Simulation summary

At the r2SCAN+SOC level, AgCd$_3$Nb$_3$Ta$_3$ (Amm2, no. 38) shows a volume of 19 Å³/atom.
At the DFT (PBEsol) level, BrF$_2$Rb (P6$_3$/mmc, no. 194) shows a mean electronic relative permittivity of 2.178, a long-wavelength refractive index (mean over directions) of 1.476 and a birefringence (extraordinary less ordinary index) of 0.201.
According to SevenNet-0 (machine-learned potential), Ag2CdGeS3Se (Cm) has a bulk modulus of 48 GPa.
At the DFT (PBEsol) level, MgZn3S2Te2 (C2) (+1.6% uniaxial strain along [100]) shows a volume of 24 Å³/atom.
According to r2SCAN meta-GGA, Pt$_4$Ti$_3$ (I4/mmm, no. 139) (fixed Ti$_3$Cu$_4$ cell) has a density of states within about 0.2 eV of the Fermi level of 0.719 states/eV per atom.
According to DFT (PBEsol), ordered GdP$_{0.75}$Sb$_{0.25}$ (Cmmm, no. 65) has a density of states within about 0.2 eV of the Fermi level of 0.129 states/eV per atom, a spin polarisation near the Fermi level of 22.35 %, a shear modulus (Hill average) of 49.93 GPa, a Young's modulus (Hill average) of 123.6 GPa, a largest spin moment on one atom of 6.960 μB and a Poisson's ratio (Hill average) of 0.237.
At the r2SCAN meta-GGA level, Ge$_7$Si$_3$Sn$_2$ (P3m1, no. 156) (applied [1$\bar{1}$00]–[11$\bar{2}$0] shear of +3%) shows a mean distance to the nearest neighbour of 2.451 Å, a shortest distance from Si to its first shell of neighbours of 2.362 Å and a longest distance from Si to its first shell of neighbours of 2.546 Å.
According to PET-MAD-S 1.6 (machine-learned potential), ScSi$_2$W$_2$ (P4/mbm, no. 127) (remark: without LO-TO splitting) has a highest zone-center phonon of 507 cm-1.
According to DFT (PBEsol), C$_6$Si$_5$W (P3m1, no. 156) has an elastic constant C33 of 519.7 GPa, an elastic constant C44 of 116.1 GPa, a Poisson's ratio (Hill average) of 0.225, a longitudinal speed of sound in a polycrystal of 9.196 km/s, a transverse speed of sound in a polycrystal of 5.481 km/s and an elastic Debye temperature of 818.9 K.
At the PET-MAD-S 1.6 (machine-learned potential) level, Al2SiS (I-42d) (+2% uniaxial strain along [100]) shows a mean lattice thermal conductivity at 300 K of 24.79 W/(m K), a lattice thermal conductivity across the c axis at 300 K of 25.47 W/(m K), a lattice thermal conductivity along the c axis at 300 K of 23.43 W/(m K) and a mean lattice thermal conductivity at 300 K with a single isotope of each element of 24.98 W/(m K).
At the PBEsol+D3(BJ) level, Ba$_2$I$_2$MgS$_2$ (I4/mmm, no. 139) shows a volume of 30 Å³/atom.
At the DFT (PBEsol) level, Mg2Ga3AlO8 (R3m) (-2.25% biaxial strain in the (0001) plane, other dimensions held) shows a calculated smallest direct gap of 3.453 eV.
At the PET-OMat-S (machine-learned potential) level, AgMgSi$_2$Sr (I$\bar{4}$m2, no. 119) shows a bulk modulus of 59 GPa.
According to HSE06 hybrid DFT, BeMgSe$_4$Zn$_2$ (R3m, no. 160) (fixed MgBeZn$_2$S$_4$ cell) (remark: without LO-TO splitting) has a highest zone-center phonon of 608 cm-1.
According to r2SCAN meta-GGA, Zr4TiHfN6 (P3m1) has a density of 8.075 g/cm³, a mean distance to the nearest neighbour of 2.250 Å, a lattice constant a of 3.199 Å, a lattice constant c of 15.67 Å and a mean distance from the Hf site to its 6 nearest neighbours of 2.239 Å.
At the DFT (PBEsol) level, GeO$_3$Zn ilmenite shows a static dielectric constant of 15.